Simulation summary

crystal & symmetry & system & method & avg. 1NN radial relaxation around the defect (+ outward, − inward) [Å] & maximum host-atom displacement [Å] \\
\hline
monoclinic CsBe$_2$I$_5$ & C2, #5 & neutral beryllium vacancy, supercell size: 32 atoms & GGA-PBEsol & -0.088 & 1.969 \\